Simulation summary

Task: estimate the DFT (r2SCAN) result for GB diffusion of Mg in the Σ5 (210)[001] symmetric tilt GB of fcc Cu (remark: this method missed its lab check).
Answer: segregation energy from its most stable site in bulk Cu (negative if bound) -0.70 eV

Q: What does DFT-PBEsol give for Ge transport along the coincidence interface of Cu(111) with TaN(0001) of WC type, Ta-terminated (4:3 coincidence cell, rotation angle 30°, TaN strained by -0.6% and -0.6%) (remark: the same calculation in r2SCAN missed its lab check; an idealized interface)?
A: The segregation energy from its most stable site in bulk Cu (negative if bound) is -0.38 eV.

Q: What does DFT-PBEsol give for Zr transport along the coincidence interface of Cu(111) with Ti(0001) (heterointerface cell of 4:3 surface cells at 30°, Ti lattice strained to fit by -0.6% and -0.6%) (remark: the same calculation in r2SCAN missed its lab check; an idealized interface)?
A: The segregation energy from its most stable site in bulk Cu (negative if bound) is -0.15 eV.